HISS gives the N_O substitutional defect near the Al₂O₃/GaN(0001) interface (1.8 Å into amorphous Al₂O₃ from interface 2 (N face, (000-1), of GaN), site bonded to 3 Al) (remark: one site in one model; the defect moves or rebonds away from this site; the same calculation in HSE06 missed its lab check) a 0/-1 trap level above the GaN valence band edge of 1.58 eV.

HSE06 gives niobium incorporated on the silicon sublattice in β-silicon nitride (remark: the carriers may be the host's own; a charge may not be stable; this method missed its lab check) a minimum stable charge q_min of -4 e.

HSE06 gives W replacing Ga near the interface of an amorphous Al₂O₃ layer on amorphous InGa₃Zn₂O₈ (0.6 Å into the amorphous InGa3Zn2O8 from interface 1, at a site bonded to 4 O, Fermi level at the VBM of amorphous InGa3Zn2O8, against bcc W and α-Ga) (remark: one site in one model; includes a wider rearrangement of the stack; a lower state of another sort isn't counted; not converged with the cell's size; a hybrid's energy for a metal is a doubtful reference; not checked against measurements) a defect formation energy E_f for q = +3 of -8.50 eV.

LAK on r2SCAN geometries predicts that an In atom (bonded to 6 O; 3.74 Å from the defect) at an O vacancy holding two H (charge 0; as two H on metals; the missing O was bonded to 1 In and 2 Zn; nearest metals Zn at 1.9 Å, In at 2.1 Å, Zn at 2.1 Å, Zn at 2.8 Å and Zn at 3.0 Å) in amorphous In-Ga-Zn oxide (In:Ga:Zn = 5:1:6) (remark: such values missed their lab check, which had only other elements; a learned potential made the glass; includes a lasting rearrangement of the glass) has a nuclear quadrupole interaction constant C_Q(¹¹⁵In) of 120 MHz.

RPBE//rev-vdW-DF2 predicts that Si-terminated NiSi₂(111) with 15.6 Si per nm² preadsorbed plus adsorbed atomic Cl (in-plane cell area 1.15 nm²) (remark: the same calculation in rev-vdW-DF2 missed its lab check on clean surfaces) has an adsorption energy, with more negative values meaning stronger binding of -3.04 eV and an E_ads − E_ads(clean surface), positive if weaker of 0.17 eV.

r2SCAN with semicore states predicts that an O atom (bonded to 2 In and 2 Zn at 1.90 to 2.42 Å) in amorphous In-Zn mixed oxide with a molar In-to-Zn ratio of 1:2 (defect-free quenched configuration #7) (remark: such values missed their lab check; a learned potential made the glass) has a C_Q(¹⁷O) of -2.21 MHz.

rev-vdW-DF2//r2SCAN+rVV10 predicts that initially bare InP(110), after adsorbing 8.2 O per nm² (1.47 nm² cell) (remark: a rebuilt layer, which a real surface needn't reach; r2SCAN+rVV10 missed its lab check on level shifts) has a change in the vacuum level from the unmodified surface, with potentials aligned deep in the slab of 0.10 eV.

HSE06 (partly with r2SCAN force constants) + T-matrix and Boltzmann transport predicts that phosphorus at an interstitial site in periclase (magnesium oxide) (-1 charge state, 1 × 10²⁰ defects per cm³, excluding phonon scattering by free carriers) (remark: the same calculation in r2SCAN missed its lab check on dopants that give free carriers; the defect's scattering is probably a little low) has a ⟨τ_ph-def⁻¹⟩ at 2 THz (IFC perturbation only) of 15 ns⁻¹, a ⟨τ_ph-def⁻¹⟩ at 3 THz (IFC perturbation only) of 120 ns⁻¹, a ⟨τ_ph-def⁻¹⟩ at 4 THz (IFC perturbation only) of 440 ns⁻¹, a ⟨τ_ph-def⁻¹⟩ at 6 THz (IFC perturbation only) of 450 ns⁻¹, a ⟨τ_ph-def⁻¹⟩ at 8 THz (IFC perturbation only) of 240 ns⁻¹ and a ⟨τ_ph-def⁻¹⟩ at 12 THz (IFC perturbation only) of 330 ns⁻¹.

RPBE//rev-vdW-DF2 gives the reaction Al(N(CH3)2)3* + ZrCp2Cl2* → Al(N(CH3)2)3Cl* + ZrCp2Cl* on Al-terminated D023-ZrAl3(110) (remark: this method puts whole depositions too far uphill) a reaction energy for separately adsorbed reactants and products of 0.32 eV.

HSE06-D3(BJ)//r2SCAN+rVV10 gives the etch step F2(g) → F (on a further Ge) + F (on a further H), with the surface's Ge-Ge and Ge-H parted, which frees HF, with the surface's Ge-Ge formed (the first reaction of F2 near the Ge-Ge back bond of (*Ge)(*GeH)GeF2; once the site has reacted with 1 HF) on Ge(110), with one H on each top Ge atom (1.36 nm² cell) (remark: not checked against measurements) an E_ads of the reactant (negative if bound) of -0.06 eV and an E_rxn (product minus isolated reactants) of -5.28 eV.

RPBE//rev-vdW-DF2 predicts that dissociation of surface-bound cyclo[CH(SiI₃)CHCHCHCH] into cyclo[CH(SiI₂)CHCHCHCH]* and I* on Mo₅Si₃(110) terminated by Si (remark: not checked against measurements) has a reaction energy for separately adsorbed reactants and products of -1.37 eV.

PW6B95-D3(BJ)//ωB97X-D3(BJ) predicts that the reactant complex of the gas-phase protolysis Sc(MeCp)3 + CH3OH → Sc(CH3O)(MeCp)2 + MeCpH (singlet; MeCpH: 1-methylcyclopentadiene) (remark: not checked against measurements) has an enthalpy relative to the separated reactants at 298 K of -47.4 kJ/mol.

HISS predicts that a complex of magnesium incorporated on the aluminum sublattice and a missing aluminum atom in wurtzite aluminum nitride (total spin moment of 3 μB in the -1 charge state and 2 μB in the -2 charge state) (remark: the spin is unsure; the pair isn't bound at some charges) has a mass-weighted displacement ΔQ between charge states -1 and -2 of 1.21 amu^½ Å and a largest atom displacement on changing charge state, -1/-2 of 0.14 Å.

HSE06 on r2SCAN+rVV10 geometries gives polar orthorhombic HfO₂ (space group Pca2_1) with 6.25% of the cations replaced by Al and 3.12% of the anions replaced by H (unstressed, one Hf₃₀Al₂O₆₂H₂ SQS, +P to −P along the lowest unconstrained path located, 32 f.u. switched) (remark: not checked against measurements) a polarisation switching barrier of 54.6 meV per formula unit.

r2SCAN+rVV10 gives the reaction Si-O + H2O → Si-OH + H-O of one molecule with one Si-O bond in amorphous phase of TiSi₂O₆ (one 1.66 Å Si–O bond chosen for a low transition state, attacked Si bonded to 4 O, leaving O bonded to 1 Si and 1 Ti at 142° to the bond, at the transition state) (remark: a learned potential made the glass; other bonds change too) a Si–O distance (attacked atom to leaving atom) of 2.44 Å, a Si–O distance (attacked atom to the molecule's O) of 1.72 Å, a distance between the O of the molecule and the transferred H of 1.01 Å and an O(leaving)–H(transferred) distance of 1.97 Å.

HSE06 on r2SCAN geometries gives an In atom (bonded to 6 O; 3.35 Å from the defect) at an O vacancy (charge 0; the missing O was bonded to 1 In and 2 Ga; nearest metals Ga at 1.5 Å, In at 1.5 Å, Ga at 2.5 Å, Ga at 3.3 Å and In at 3.4 Å) in amorphous In-Ga oxide (In:Ga = 1:2) (remark: such values missed their lab check, which had only other elements; a learned potential made the glass) a nuclear quadrupole interaction constant C_Q(¹¹⁵In) of 231 MHz.

r2SCAN on HSE06 geometries gives Mg on Ga's site next to a vacancy of As in zinc-blende GaAs (F-43m) (charge +1, spin 1/2, about C3v symmetry, nucleus: Ga with 3 As at 2.42 to 2.43 Å, with the most spin, mean of 3 alike) (remark: this charge is never the stable one; not fully relaxed) an atomic spin population (Voronoi partitioning) of 0.179 electrons.

r²SCAN predicts that an O atom (bonded to 4 Zn; 2.86 Å from the defect) at interstitial H (charge -1; as a hydroxyl; nearest metals Zn at 2.4 Å, Zn at 2.4 Å, Ga at 2.5 Å, Zn at 2.9 Å and Zn at 3.1 Å) in amorphous Ga-Zn mixed oxide with a molar Ga-to-Zn ratio of 1:2 (remark: not checked against measurements; a learned potential made the glass; metals trap two of the electrons, and in HSE06 such forms are almost never as stable as charge +1; includes a lasting rearrangement of the glass; without the cell's charged background, about 0.2 eV higher per unit of positive charge; with the core hole its sign may differ) has an initial-state O 1s binding energy relative to the average for oxygen in the defect-free film of -0.16 eV and an O 1s binding energy shift in the initial-state approximation, relative to the same atom without the defect of 0.14 eV.

harmonic transition-state theory on r2SCAN+rVV10//rev-vdW-DF2 predicts that the reaction Si2H6* + Cl* → SiH3SiH2* + HCl* on Si-terminated TiSi(210) (axes b < c < a) (remark: the same calculation in rev-vdW-DF2 missed its lab check on barriers; only an estimate, as no saddle converged) has a common logarithm of the rate constant of the back reaction in s⁻¹ per site, at 300 °C and unit coverages of 9.8.

DD-PBE0 on r2SCAN geometries predicts that Co_i in Si-rich a-SiN:H with 13 at.% H (averaged over the lowest-energy site in each cell) (remark: not checked against measurements; the glass is a bond-switching model; charge or spin leaves the guest in some cells; this method may prefer other sites; an electronic state is unsure) has an E(3+/2+) - E_VBM of 0.09 eV.

LAK ΔSCF on r2SCAN geometries predicts that an O atom (bonded to 1 Hf at 2.06 Å, 2 Zr at 2.20 to 2.21 Å and 1 La at 2.59 Å; bonded to the added La; 3.7 Å into the orthorhombic Hf0.5Zr0.5O2 from the electrode's outer plane that the polarization points towards) at La on Hf's site (2.4 Å into the orthorhombic Hf0.5Zr0.5O2 from the electrode's outer plane that the polarization points towards) in a stack of W(001)/orthorhombic Hf₀.₅Zr₀.₅O₂/W(001) stack (remark: atoms' shifts narrowly missed their lab check; one small model of the interface; the shift's zero is unsure by a few tenths of an eV) has an oxygen 1s binding-energy shift relative to the mean line of defect-free orthorhombic Hf₀.₅Zr₀.₅O₂ atoms 3 to 5.5 Å from the metal of -0.13 eV.

ωB97M-V//ωB97X-D3(BJ) gives the gas-phase protolysis IrF6 + H2O2 → Ir(OOH)F5 + HF an Eckart transmission coefficient κ of the highest transition state at 100 °C on the quartet path of 1, an Eckart transmission coefficient κ of the highest transition state at 200 °C on the quartet path of 1, an Eckart transmission coefficient κ of the highest transition state at 300 °C on the quartet path of 1 and an Eckart transmission coefficient κ of the highest transition state at 400 °C on the quartet path of 1.

rev-vdW-DF2//r2SCAN+rVV10 predicts that the reaction Zr(CH3)4* → Zr vacancy + Zr(CH3)4(g) at a top Zr atom (originally bonded to 6 F; already out on the surface, 6.4 Å from its lattice site) on fluorinated monoclinic ZrO2(-111), with 18.0 F per nm² (in a rebuilt form of the surface, 1.33 nm² cell) (remark: not checked against measurements; the surface has many rebuilt forms, and lower ones may exist; the surface is metastable, as it has a lower form) has an E_des of the etch product of 1.35 eV.

r2SCAN+rVV10 predicts that the removal of one surface atom as CoO(g) on 8.2 O atoms nm⁻² on initially bare CoSi₂(111) ending in a Si-Co-Si trilayer (surface area of 1.10 nm² per cell) (remark: not checked against measurements; a rebuilt layer, which a real surface needn't reach; an upper bound) has a removal energy at the easiest site found, with any ligands taken from the surface of 8.07 eV.